Calculated properties

compound, case, method, remark, ionization energy [eV]
GeSb2Se4, two-dimensional structure, PBEsol, doubtful, 4.82
HfSn3Se6S2, "sheet, +0.75% biaxial strain in its plane", PBEsol, -, 6.15
ordered W0.5Mo0.5S2, "two-dimensional structure, uniaxial ΔL/L0 = +0.75% along the in-plane direction orthogonal to a shortest lattice vector", PBE, -, 5.82
BiSbSeTe2, "two-dimensional structure, biaxial strain ε∥ = +1.5%", r2SCAN+D3(BJ), doubtful, 5.53
GeSSe, two-dimensional structure, PBEsol, doubtful, 5.95
GaS, sheet, r2SCAN, -, 6.45
Sb2SeTe2, "two-dimensional structure, biaxial strain ε∥ = +3%", LDA, doubtful, 5.80
GeBi2Te4, "two-dimensional structure, biaxial strain ε∥ = +1%", PBEsol, doubtful, 5.29